First-principles data

β-gallium oxide in C2/m, #12, Al_Ga-Mg_Ga, charge +1, spin 1, on the Ga site with 6 O at a mean 2.00 Å and the Ga site with 6 O at a mean 2.00 Å, about C1 symmetry, nucleus: Ga with 6 O at 1.93 to 2.11 Å, 2.11 Å from the atom with the most spin
functional: DFT-HSE06
⁶⁹Ga quadrupole coupling constant: 20.5 MHz
asymmetry parameter η: 0.19
atomic spin population (Voronoi partitioning): -0.006 electrons
PAW-sphere s spin population of the atom: -0.002 electrons
p-projected spin magnetization within the atom's PAW sphere: -0.005 electrons
d-orbital spin population in the atom's PAW sphere: -0.001 electrons